We ran PET-OMat-S (machine-learned potential) on AgCu2In4 [R-3m] and found that its atomic volume is 22 Å³ per atom.
We ran PET-OMat-S (machine-learned potential) on Mo3Ni5 [Pmm2] and found that its atomic volume is 13 Å³ per atom.